r2SCAN+SOC predicts that the (010) surface of In5P2Sb3 (space group Immm) (11.5 Å film) has a density of states within about 0.2 eV of the Fermi level of 0.332 states/eV per atom.
r2SCAN gives a Sb substitutional on Te (Sb_Te) in trigonal ordered K0.5Na0.5CuTe (space group P-3m1, trigonal) (1 in 8) (remark: doubtful) a calculated widest gap near the Fermi level of 0.838 eV.
vdW-DF-cx predicts that a Sn substitutional on Bi (Sn_Bi) in monoclinic ordered Cs0.5K0.5PbBi (space group Cm, monoclinic) (1 in 12) (remark: doubtful: it includes the strain energy of another functional's geometry) has a substitution energy of 0.05 eV.
r2SCAN gives Er substituting for Bi in tetragonal zircon BiVO4 (space group I41/amd) (1 in 6) a net spin moment of the cell of 3 μB and a largest spin moment on one atom of 2.898 μB.
r2SCAN+SOC predicts that the (0001) facet of rhombohedral gallium antimonide (space group R-3m, rhombohedral) (14.2 Å film) has a density of states within about 0.2 eV of the Fermi level of 0.581 states/eV per atom.
r2SCAN predicts that a neutral Ga vacancy (V_Ga) (site 7 of 8) in a sheet of ordered GaTe0.5Se0.25S0.25 (32-atom cell) (remark: doubtful) has a net spin moment of the cell of 0.333 μB and a largest spin moment on one atom of 0.079 μB.
HSE06 predicts that I substituting for Te in MgCu2SnTe4 (space group P-42m) (1 in 16) (remark: doubtful: the average over energy may be far from the value at the Fermi level itself, and can even change the other way) has a density of states within about 0.4 eV of the Fermi level of 0.091 states/eV per atom.
PBEsol gives the (100) surface of CaAuZn3 (space group I4mm) (6.1 Å film) (remark: doubtful) a density of states within about 0.2 eV of the Fermi level of 0.470 states/eV per atom.